DFT results

compound  system  functional  remark  energy relative to the mean O site, charge state +2 [eV]
missing oxygen atom in a low-density amorphous InGaZnO4 network of 5.53 g/cm³  averaged over the O sites of 2 In + 2 Zn type  r²SCAN  a learned potential made the glass; not checked against measurements  -0.04